{"formula": "wurtzite AlN", "sg": "P63mc", "case": "C on Al's site, net spin 1 μB at charge +2 and 0 μB at charge +1", "xc": "HSE", "remark": "one vibration describes it poorly; from an extrapolated curve; such values missed their lab check", "HR factor, q = +2, starting at the q = +1 geometry": 47}
{"formula": "wurtzite ZnO", "sg": "P63mc", "case": "Pb on Zn's site, net spin 0 μB at charge +2 and 1 μB at charge +1", "xc": "HISS + one-dimensional multiphonon theory with HSE06 coupling", "remark": "from an extrapolated curve; such values missed their lab check badly, and real capture can be far faster", "direct nonradiative multiphonon electron capture cross section at T = 300 K, initial charge state +2 [cm²]": 4.6e-14}
{"formula": "monoclinic hafnium dioxide", "sg": "P21/c", "case": "nearest-neighbor Si_Hf–Nb_Hf pair, spin-polarized, total moment 1 μB at charge state +2 and 0 μB at charge state +1", "xc": "r²SCAN", "remark": "the same atoms are lower as another defect; one charge would lose its carrier to a band; from an extrapolated curve; such barriers missed their lab check, and real ones can be far lower", "classical electron capture barrier at charge +2 from the configuration coordinate diagram [eV]": 1.90}
{"formula": "the reaction Ni(iPr-amd)2* → Ni(CH3CH(CH3)NC(CH2)NCH(CH3)CH3)(iPr-amd)* + H* on Ni/Si-terminated NiSi(111) precovered with 3.9 I per nm²", "case": "1.54 nm² cell, iPr-amd: N,N'-diisopropylacetamidinate", "xc": "RPBE//rev-vdW-DF2", "remark": "the barrier may be too high, as the path starts above the reactants' lowest state; the reactant is unbound in this method, so this means little", "energy barrier for the surface reaction from the adsorbed initial state [eV]": 1.87}
{"formula": "amorphous InGaZnO_x (In/Ga/Zn molar ratio 1/4/1)", "case": "O atom (bonded to 3 Ga; 3.41 Å from the defect) at an O vacancy holding one H (charge +1; as H on metal; the missing O was bonded to 2 Ga and 1 Zn; nearest metals Zn at 1.6 Å, Ga at 1.7 Å, Ga at 3.1 Å, Ga at 3.1 Å and Ga at 3.3 Å)", "xc": "HSE06 on r2SCAN geometries", "remark": "such values missed their lab check; a learned potential made the glass", "nuclear quadrupole coupling constant C_Q of ¹⁷O [MHz]": 5.68}
{"formula": "indium gallium oxide (amorphous, 1 In per 1 Ga)", "case": "O atom (bonded to 1 In and 2 Ga; 3.70 Å from the defect) at interstitial H (charge -1; as H on metal; nearest metals In at 1.8 Å, Ga at 2.9 Å, Ga at 3.0 Å, Ga at 3.2 Å and Ga at 3.3 Å)", "xc": "HSE06 on r2SCAN geometries", "remark": "such values missed their lab check; a learned potential made the glass; usually not the lowest form at this charge", "nuclear quadrupole coupling constant C_Q of ¹⁷O [MHz]": 3.99}
{"formula": "vapor-phase ligand metathesis of SiBr4 with GeH4 giving SiHBr3 and GeH3Br", "xc": "ωB97X-D3(BJ)", "entropy of reaction at 298 K and 1 bar [J/(mol K)]": 31.4, "ZPE contribution to the enthalpy of reaction [kJ/mol]": 5.1}
{"formula": "amorphous In-Zn oxide (In:Zn = 1:2)", "case": "Zn atom (bonded to 5 O at 1.98 to 2.14 Å), defect-free, quenched sample 6", "xc": "LAK on r2SCAN geometries", "remark": "such values missed their lab check; a learned potential made the glass", "C_Q(⁶⁷Zn) [MHz]": 11.4}
{"formula": "second transition state in the aqueous oxidation of the Si-H bond of Si(OH)3-H by peracetic acid with HF", "case": "3 further explicit waters, etchant at 1 mol/L, its parts already together, multistep oxidation; at this point: H-O forms, Si-H breaks and O-O breaks", "xc": "ωB97M-V/SMD//B3LYP-D4", "WBI(Si–H_leaving)": 0.55, "net atomic charge of the silicon centre from intrinsic atomic orbitals [e]": 1.72, "intrinsic atomic orbital (IAO) charge of the departing hydrogen [e]": -0.19}
{"formula": "α-cristobalite SiO2(101) with 4.9 single silanols per nm²", "case": "N atom (in a molecule with no bond to the surface; bonded to H and 2 C; accepting an H bond from O, donating an H bond to O) of intact adsorbed HNEtMe, coverage 0.61 per nm²", "xc": "HSE06 ΔSCF on r2SCAN+rVV10 geometries", "remark": "its lab check passed, but had no case like this; at best metastable, as a reacted form is lower", "N 1s binding energy (referenced to the vacuum level of the adsorbate-free surface, calibrated to one measured line) [eV]": 405.48}
{"formula": "the reactant complex of the gas-phase protolysis SnCl2 + H2O2 → Sn(OOH)Cl + HCl", "case": "singlet", "xc": "ωB97X-D3(BJ)", "H-Cl internuclear distance for the bond formed in going from reactants to products [Å]": 2.23, "H-Cl Mayer bond order (bond formed by the reaction)": 0.10}
{"formula": "a-Ga2O3", "case": "H atom (neighbours Ga at 1.61 Å (which has 3 O), Ga at 1.74 Å (4 O); nearest O at 2.20 and 2.37 Å; H at 2.18 Å) at an O vacancy holding two H (charge 0; as two H on metals; the missing O was bonded to 3 Ga; nearest metals Ga at 1.6 Å, Ga at 2.0 Å, Ga at 2.1 Å, Ga at 3.0 Å and Ga at 3.6 Å)", "xc": "LAK on r2SCAN geometries", "remark": "such values missed their lab check, which had only other elements; a learned potential made the glass", "C_Q (e²qQ/h) of ²H [MHz]": 0.103, "EFG asymmetry parameter η": 0.12}
{"formula": "rhombohedral indium gallium zinc oxide", "sg": "R3m", "case": "Pt_Ga center, ordered structure, neutral charge state, 2S = 1, defect density 1×10²⁰ cm⁻³, orientationally averaged", "xc": "PBEsol (partly with r2SCAN force constants) + T-matrix and Boltzmann transport", "remark": "the same calculation in r2SCAN missed its lab check; leaves out scattering by the defect's spin or reorientation; the real, disordered material conducts heat much less well; probably a little high, from the phonon mesh", "relative decrease in lattice thermal conductivity κL at 300 K [%]": 36, "additional thermal resistivity at 300 K [m K/kW]": 24}
{"formula": "cubic InAl3As4", "sg": "P-43m", "case": "N_As center, ordered alloy, chemical potentials referenced to the elemental phases", "xc": "r2SCAN with HSE06 band edges", "remark": "not checked against measurements", "E_form (EF at midgap) [eV]": 0.50, "stable charge state q at midgap EF [e]": 0.00}
{"formula": "MFM capacitor at V = 0 (film: Pca21 Hf0.5Zr0.5O2 (001), both electrodes: TaN (111) with Ta termination)", "case": "8 cation planes thick, ordered alloy, rock-salt TaN strained to fit the film, abrupt single-domain model, polarization counted from cubic fluorite, with 1/2 O added and 1/2 H added for each outermost cation at its top interface, polarized toward the top interface, at the interface that the polarization points away from", "xc": "r2SCAN+rVV10", "remark": "not checked against measurements; an electrode reconstructed", "N_contacts/A for O(film)–Ta(electrode) [per nm²]": 22.7, "minimum distance between O in the film and Ta in the electrode [Å]": 2.11, "interatomic distance averaged over O(film)···Ta(electrode) contacts [Å]": 2.18, "N_contacts/A for Hf(film)–Ta(electrode) [per nm²]": 12.6, "minimum distance between Hf in the film and Ta in the electrode [Å]": 2.91, "interatomic distance averaged over Hf(film)···Ta(electrode) contacts [Å]": 3.46}
{"formula": "gaseous BFCl", "case": "name: chlorofluoroboron", "xc": "binary-encounter-Bethe (BEB) theory on G0W0 levels//ωB97X-D3(BJ)", "remark": "not checked against measurements", "kiz (Maxwellian, Te = 2 eV) [m³/s]": 1e-16, "kiz (Maxwellian, Te = 3 eV) [m³/s]": 9.1e-16, "kiz (Maxwellian, Te = 5 eV) [m³/s]": 6.5e-15, "kiz (Maxwellian, Te = 10 eV) [m³/s]": 3.7e-14}